{"formula": "AgInS2O8", "sg": "C2/m, #12", "xc": "HSE06", "formation energy from the elements [eV atom⁻¹]": -1.44}
{"formula": "In4Sb3P", "sg": "P-43m", "xc": "PBEsol", "incompressibility [GPa]": 47}
{"formula": "orthorhombic calcium ferrate(IV)", "case": "(100) face, 7.9 Å slab", "xc": "r2SCAN+rVV10", "magnetization M [Bohr magnetons per atom]": 0.80}
{"formula": "Y3Rh2Sn", "case": "(101) film, about 10 Å thick, orientation given in the ordered crystal's axes, with cobalt in place of the outermost rhodium", "xc": "HSEsol", "vacuum work function [eV]": 3.09}
{"formula": "A15 V3Ge", "case": "Rh_{Ge} defect, site fraction 1/8", "xc": "r2SCAN+SOC", "substitution energy E_sub [eV]": 0.10}
{"formula": "LuScB2O6", "sg": "R-3, #148", "case": "neutral V_{O} defect, 40-atom supercell", "xc": "r2SCAN0", "calculated largest Eg near the Fermi energy [eV]": 4.854, "calculated HOMO-LUMO energy gap ΔEHL [eV]": 4.854}
{"formula": "Rh8Sn", "sg": "I4/mmm, #139", "case": "(001) face, 5.8 Å slab", "xc": "PBEsol+DMFT", "largest paramagnetic-state d-shell local moment at long times [Bohr magnetons]": 0.215, "instantaneous d-shell moment (maximum over sites) [Bohr magnetons]": 1.309, "quasiparticle mass enhancement": 1.305}
{"formula": "NiTi", "sg": "Pnma, #62", "case": "(010) face, 8.1 Å slab", "xc": "r2SCAN+rVV10", "density of states N(E) averaged over approximately EF ± 0.2 eV [states/eV per atom]": 1.026}